Calculated properties

| Formula | System | Method | Remark | Stable charge state for E$_{F}$ from E$_{V}$ to E$_{C}$ in Si$_{0.25}$Ge$_{0.75}$ [e] |
|---|---|---|---|---|
| a Ge dangling bond (backed by two Si and one Ge) with added H near the interface of SiO2 on relaxed Si0.25Ge0.75(001) | 1.4 Å into the Si0.25Ge0.75 from interface 1 | r2SCAN | one site in one model; shallow levels aren't counted; a lower structure may be missing | 0.00 |